Calculated properties

- 2H-tungsten diselenide, nitrogen-phosphorus pair (N(Se)–P(Se)), 2H polytype, at the measured lattice, charge 0, atom: P with 3 W at 2.40 to 2.43 Å, part of the defect: r2SCAN ground-state Bader charge of P -0.57 e
- clean W(110) surface versus an a-SiO2 surface with 4.1 OH groups per nm², initial uptake of dichlorobis(cyclopentadienyl)hafnium after the inhibitor aniline (100 Pa; a layer with a one-molecule gap in each cell wherever it stays), precursor at 10 Pa: transition-state theory on rev-vdW-DF2//r²SCAN+rVV10 (no better than guessing on published processes) (remark: this method missed its lab check on sticking probabilities; first steps on ideal surfaces, not a film's selectivity; one patch of a glass that a learned potential made; the limits are for a further step that takes 1 s or no time; the reference surface relaxed to a lower form; the slab has a lower form; this approach missed its lab check on selectivity; uptake on SiO2 may be too low; uptake on W(110) may be too high) lower limit of the common logarithm of the W(110)-to-SiO2 uptake-rate ratio at 250 °C 2.1, lower limit of the common logarithm of the W(110)-to-SiO2 uptake-rate ratio at 350 °C -0.1, upper limit of log10 of the uptake rate on W(110) over that on SiO2 at 250 °C 4.5, upper limit of log10 of the uptake rate on W(110) over that on SiO2 at 350 °C 4.9
- cubic yttrium(III) oxide, oxygen self-interstitial (O(i)), charge +1, spin 1/2, about C1 symmetry, nucleus: Y with 6 O at 2.16 to 2.32 Å, 2.29 Å from the atom with the most spin: PBEsol on HSE06 geometries atomic spin population (Voronoi partitioning) -0.005 electrons
- SiHCl3(ads) → SiHCl2(ads) + Cl(ads) on Si-terminated NbSi2(10-12): optB88-vdW//rev-vdW-DF2 (remark: the same calculation in rev-vdW-DF2 missed its lab check; the path may rise further; only an estimate, as no saddle converged) energy barrier for the surface reaction from the adsorbed initial state 0.14 eV, transition-state energy referenced to the vapor-phase reactant -0.37 eV